First-principles data

When W diffusion along the coincidence interface of Ru(0001) with Ta-terminated WC-type TaN(0001) (16:13 supercell match, relative rotation 13.9°, with the strain (2.2% and 2.2%) applied to TaN) is calculated with RPBE (remark: the same calculation in r2SCAN missed its lab check; an idealized interface), the energy of the substitutional W above the most stable state of W there is 0.00 eV.
When Gd on Ga's site in luzonite Ga3AlAs4 (P-43m) (an ordered alloy, with the pure elements as reservoirs) is calculated with HSE (remark: the guest's 4f shell is frozen; not checked against measurements), the formation energy with Fermi level in mid gap is -0.25 eV, the most stable charge with Fermi level in mid gap is 0.00 e and the formation energy with Fermi level at valence band top (charge 0) is -0.25 eV.
We ran PBEsol on r²SCAN geometries on Ge hopping between interstitial positions in orthorhombic RhSi (Pnma, No. 62) (lattice constants ordered as b < a < c) (remark: not checked against measurements) and found that its migration barrier (along [010]) is 0.98 eV, its migration barrier (within the (100) plane) is 1.30 eV, its migration barrier (in all three dimensions) is 1.92 eV, its solution energy at the highest saddle (against bulk Ge) is 3.91 eV, its energy of the true interstitial above the lowest form, where it takes a host atom's site is 0.98 eV and its migration barrier as a true interstitial, never resting on a host atom's site is 0.92 eV.
When a substrate-free ZrO$_{2}$ film 6 cation layers thick, cut parallel to the (001) plane of the monoclinic P21/c crystal (2x1 cell, bare film, Ca-doped at 1 Zr sites with 1 O vacancy, cell area 54 Å², dopants in the 2nd cation layer) is calculated with r²SCAN on r²SCAN+rVV10 geometries (remark: not checked against measurements; includes a move of the O vacancy to the surface), the solution energy (taking up rock-salt CaO and giving off monoclinic ZrO2) is 0.329 eV per Ca and the change on doping in the vacuum-level step (face near the dopants minus far face) is -1.16 eV.
We ran DD-PBE0 on HSE06 geometries on Ga substituting for Al complexed with Zr substituting for Al (Ga$_\text{Al}$–Zr$_\text{Al}$) in wurtzite AlN (charge 0, spin 1/2, about Cs symmetry, nucleus: Ga with 4 N at 1.92 to 1.96 Å, part of the defect, 3.32 Å from the atom with the most spin) (remark: the isotropic part lacks core polarization) and found that its isotropic ⁶⁹Ga hyperfine coupling a is 103 MHz and its axial ⁶⁹Ga hyperfine coupling b (A∥ = a + 2b) is 4.32 MHz.
When monoclinic (P21/c) Hf0.25Zr0.75O2 with Mg on 3.12% of the cation sites and compensating vacancies on 1.56% of the O sites (stress-free, one quasi-random Zr24Hf7MgO63 cell) is calculated with GGA-PBEsol (remark: not checked against measurements), the shortest edge of the pseudocubic cell is 5.128 Å, the middle edge of the pseudocubic cell is 5.191 Å and the longest edge of the pseudocubic cell is 5.292 Å.
We ran r²SCAN ΔSCF on r²SCAN+rVV10 geometries on a surface O atom (bonded to H and Zn, and to Sn of the adsorbate; donating an H bond to O; 0.6 Å above the adsorbate-free surface's top heavy atom) beside the adsorbed product of the step O-H* + SnBr4 → O-SnBr3* + HBr on (0001)-oriented wurtzite-phase ZnO, surface-hydroxylated to 5.6 bridging OH groups/nm² (at a coverage of 0.92/nm²) (remark: its lab check passed, but had no case like this; the slab has an unscreened polarization field; the product may have lower forms) and found that its final-state (screening) part of the O 1s shift (relative to the substrate's own line) is 0.60 eV.
When adsorbed SiH$_{2}$CH$_{3}$ on the Si-terminated tetragonal-phase WSi$_{2}$(112) slab with a preadsorbed CO coverage of 9.6 nm⁻² (periodic surface cell of 1.24 square nanometres) is calculated with rev-vdW-DF2 (remark: the surface itself rearranges; the layer rearranges into a lower form than its reference; the layer has a lower arrangement that the search missed; the search may have missed a lower arrangement of the layer; may include a further rebuilding of the surface; the layer is metastable), the shortest bond from adsorbate Si to surface Si is 2.37 Å, the C-H bond length within the adsorbate is 1.10 Å, the C-Si bond length within the adsorbate is 1.87 Å and the Si-H bond length within the adsorbate is 1.49 Å.
When the band of the rock of NH2 bonded to Hf and Si (mixed with the twist of NH2 bonded to Hf and Si; one mode per cell) at the reacting site after the step N-H* + HfI4 → N-HfI3* + HI on β-Si$_{3}$N$_{4}$(0001) with NH$_{2}$ and NH coverages of 6.0 and 6.0 nm⁻² (slab model with a cell area of 1.5 nm²) is calculated with rev-vdW-DF2 (remark: not checked against measurements; the product may have lower forms; less sure, as it couples to atoms that were held), the infrared intensity (per cell, field normal to the surface) is 1.2 km/mol.
When the vapor-phase conversion of ReCl$_{5}$ to Re((CH$_{3}$)$_{3}$CNH)Cl$_{4}$ by protonolysis with (CH$_{3}$)$_{3}$CNH$_{2}$ (byproduct HCl) is calculated with ωB97M-V//ωB97X-D3(BJ) (ωB97X-V for some structures), the Eckart tunneling factor at the highest transition state (100 °C) is 0.96, the Eckart tunneling factor at the highest transition state (200 °C) is 0.94, the Eckart tunneling factor at the highest transition state (300 °C) is 0.93 and the Eckart tunneling factor at the highest transition state (400 °C) is 0.93.
When interstitial oxygen near the 4H-SiC(11-20)/SiO$_{2}$ interface (site in a-SiO$_{2}$ at 0.0 Å from interface no. 1, coordinated by 3 Si in the +2 state and by 2 Si in the -2 state) is calculated with HISS (remark: one site in one model; one charge is only metastable; the defect moves or rebonds away from this site; the same calculation in HSE06 missed its lab check), the transition level above valence band of 4H-SiC (0/-1) is 3.96 eV.
When Zr substituting for Ga (Zr$_\text{Ga}$) in cubic GaP (overall spin moment 0 μB when the defect charge is +1, 1 μB when it is 0) is calculated with HISS (remark: such values missed their lab check), the relaxation energy (charge +1, from the geometry of charge 0) is 0.12 eV, the Huang Rhys factor (charge +1, from the geometry of charge 0) is 4.4, the effective phonon energy (charge +1, along the +1/0 configuration coordinate) is 25 meV, the relaxation energy (charge 0, from the geometry of charge +1) is 0.12 eV, the Huang Rhys factor (charge 0, from the geometry of charge +1) is 4.3 and the effective phonon energy (charge 0, along the +1/0 configuration coordinate) is 25 meV.
When interstitial hydrogen near the interface of a HfO$_{2}$/SiO$_{2}$ stack on Si$_{0.5}$Ge$_{0.5}$(001) strained to the Si lattice (0.6 Å into the amorphous SiO2 from interface 1, the upper (001) face of Si0.5Ge0.5 against SiO2, bonded to 1 Ge + 1 Si at charge +1, bonded to 1 Si at charge -1) is calculated with HSE (remark: one site in one model; its rebonding leaves an atom further out short of a bond; this method missed its lab check), the vertical level above valence band of Si0.5Ge0.5 (charge 0 to -1) is 0.73 eV, the relaxation energy after the vertical transition (charge 0 to -1) is 0.36 eV and the mass-weighted displacement ΔQ between the charge states (0/-1) is 4.4 amu^½ Å.
We ran r²SCAN+rVV10 on a single Ru adatom on Si(100)-(2×1), with one H on each dimer atom (remark: the adatom is metastable, as it's lower once it enters or rearranges the surface; it lies within the top layers, so is no ordinary adatom; functionals disagree on its spin) and found that its distance to the nearest Si atom (at its lowest site) is 2.37 Å, its height above the clean surface's outermost atom (at its lowest site) is -2.63 Å, its Bader charge (at its lowest site) is -0.29 e and its magnitude of its Hirshfeld spin moment (at its lowest site) is 1.28 μB.
We ran PBEsol on HSE06 geometries on Ga substituting for In complexed with Mo substituting for In (Ga$_\text{In}$–Mo$_\text{In}$) in bixbyite In$_{2}$O$_{3}$ (Ia-3, No. 206) (charge +1, spin 1, on the In site with 6 O at a mean 2.18 Å and the In site with 6 O at a mean 2.19 Å, about C1 symmetry) (remark: not a gapped ground state in this method) and found that its net spin on all the Ga atoms is 0.02 electrons, its net spin on all the In atoms is 0.18 electrons, its net spin on all the Mo atoms is 1.31 electrons and its net spin on all the O atoms is 0.50 electrons.
We ran harmonic transition-state theory on RPBE//rev-vdW-DF2 on the dissociation of adsorbed CH$_{3}$CH$_{2}$OH into adsorbed CH$_{3}$CH$_{2}$O and H on CO-precovered Ru(0001) (9.8 CO per nm²) (periodic surface cell of 1.02 square nanometres) (remark: the barrier may be too high, as the path starts above the reactants' lowest state) and found that its log10 of the backward rate constant in s⁻¹ (300 °C, per site at unit coverages) is 4.2.